{"formula": "hydroxylated α-cristobalite SiO₂(101) (single silanols, 4.9 OH/nm²)", "case": "gain peak (mostly the O-H stretch of weakly hydrogen-bonded OH bonded to Si) in the infrared difference spectrum (after less before, reacting groups only, field normal to the surface, 20 cm-1 line width) of the step O-H* + Si(nPr)(OMe)3 → O-Si(nPr)(OMe)2* + MeOH, lateral cell size 1.6 nm²", "xc": "r2SCAN+rVV10", "remark": "not checked against measurements; the product may have lower forms", "increase in infrared intensity per cell (equivalent single line of the same height) [km/mol]": 6.2}